formula & symmetry & system & theory & remark & result \\
\hline
In$_6$TeO$_{12}$ & R$\bar{3}$ & O-site F, site 18f at 0.02 0.22 0.4, in the growth that favours it most & r²SCAN with HSE06 band edges & further charges may be stable & defect formation energy with E$_F$ halfway between the VBM and CBM -0.92 eV \\
NdBi$_2$O$_4$I & P4/mmm & I-on-O antisite defect & r²SCAN with HSE06 band edges & 4f levels left out & donor level (+/0) above E$_v$ 2.04 eV; donor level (+/0) below E$_c$ 0.00 eV \\
Cu$_2$Al$_2$Te$_3$S & C2 & S-site N & DFT-HSE06 & - & acceptor level (0/−) above E$_v$ 0.06 eV; acceptor level (0/−) below E$_c$ 2.00 eV \\
(001)-oriented NaCdSb surface & Pnma & top layer Na, then Sb, from the bulk band edges & DFT-HSE06 & - & E$_{vac}$ − E$_{VBM}$ 3.5 eV \\
(0001)-oriented Sc$_4$Ni$_2$IrCu surface & R$\bar{3}$m & top layer a half-occupied layer of Cu, then Sc & DFT-r2SCAN & - & half the trace of the surface stress tensor (tensile positive) 1.8 N/m \\
(001)-oriented RbLiO surface & Pnma & top layer Rb, then O, from the bulk band edges & DFT-r2SCAN & - & E$_{vac}$ − E$_{CBM}$ -1.0 eV \\
Ga$_7$AlAs$_8$ & F$\bar{4}$3m & Al-site Mg & DFT-HSE06 & - & acceptor level (0/−) above E$_v$ 0.04 eV; acceptor level (0/−) below E$_c$ 1.43 eV \\
Cu$_2$In$_2$TeS$_3$ & C2 & Cu monovacancy, in the growth that favours it most & r²SCAN with HSE06 band edges & - & defect formation energy with E$_F$ halfway between the VBM and CBM 0.35 eV \\
Sr$_3$V$_{1.75}$Ti$_{0.25}$O$_7$ & I4/mmm & substitutionally disordered alloy & r²SCAN+U & - & mean abs. μ$_{spin}$ in V spheres 0.73 Bohr magnetons \\
CdZnTe$_2$ & I$\bar{4}$2d & Te-site N & r²SCAN+rVV10 with HSE06 band edges & - & acceptor level (0/−) above E$_v$ 0.05 eV; acceptor level (0/−) below E$_c$ 1.83 eV \\
LaY$_7$O$_{12}$ & C2/c & O-site N, site 8f at 0.11 0.13 0.76 & r²SCAN with HSE06 band edges & - & unpaired-electron count n$_{unp}$ at a net charge of +3 2; unpaired-electron count n$_{unp}$ at a net charge of +2 1; unpaired-electron count n$_{unp}$ at a net charge of +1 0.00; unpaired-electron count n$_{unp}$ at a net charge of 0 1; unpaired-electron count n$_{unp}$ at a net charge of -1 0.00 \\
ZnRh₅Sc₂B₂ & P4/mbm, no. 127 & single silicon impurity atom & DFT-r2SCAN & it replaces Zn & heat of solution ΔH$_{sol}$ at the solubility limit -0.47 eV; solute misfit volume -2.3 Å³ per solute atom \\
Bi1.5Cr0.5Te3 & R-3m & random alloy & DFT-HSE06 & - & calculated energy band gap 0.6 eV \\
(001)-oriented CaCoSi surface & P4/nmm & top layer Ca, then Si & r²SCAN+rVV10 & - & perpendicular relaxation of the outermost calcium atoms away from the slab's central plane 0.04 angstrom \\
germanium(IV) selenide & Fdd2 & Se-site F, site 16b at 0.06 0.13 0.67 & r²SCAN+rVV10 with HSE06 band edges & - & unpaired-electron count n$_{unp}$ at a net charge of +1 0.00; unpaired-electron count n$_{unp}$ at a net charge of 0 1; unpaired-electron count n$_{unp}$ at a net charge of -1 0.00 \\
Mg$_2$Cd$_3$Se$_5$ & I$\bar{4}$m2 & Cd-on-Se antisite defect, site 2c at 0 0.5 0.25 & r²SCAN+rVV10 with HSE06 band edges & - & FWHM at 300 K of the luminescence from hole capture by a centre of charge +1 0.35 eV \\